DFT results

With PET-OMat-S (machine-learned potential), we obtain for Ca2GaSe4 (P21/c) (remark: without LO-TO splitting) a highest Γ-point phonon frequency of 271 cm⁻¹.
Calculations on hexagonal Ni3YSi2 (P6/mmm) with PET-OMat-S (machine-learned potential) (remark: without LO-TO splitting) yield a highest Γ-point phonon frequency of 394 cm⁻¹.
With MACE-MPA-0 (machine-learned potential), we obtain for trigonal NbSi2O6 (P-31m) (remark: without LO-TO splitting) a highest Γ-point phonon frequency of 748 cm⁻¹.
With DFT-LDA, we obtain for CaRh3Ga2 (P6/mmm) (remark: without LO-TO splitting) a highest Γ-point phonon frequency of 309 cm⁻¹.
Calculations on CoNi7 (I4/mmm) with EAM (force field) (remark: without LO-TO splitting) yield a highest Γ-point phonon frequency of 319 cm⁻¹.
With GFN1-xTB (tight binding), we obtain for cubic Ir7Hf (Fm-3m) (remark: without LO-TO splitting) a highest Γ-point phonon frequency of 140 cm⁻¹.
Calculations on CrTiF5 (Immm) with GGA-PBEsol (remark: without LO-TO splitting) yield a highest Γ-point phonon frequency of 595 cm⁻¹.
Calculations on orthorhombic Ni4PtFe (Cmmm) with SevenNet-0 (machine-learned potential) (remark: without LO-TO splitting) yield a highest Γ-point phonon frequency of 235 cm⁻¹.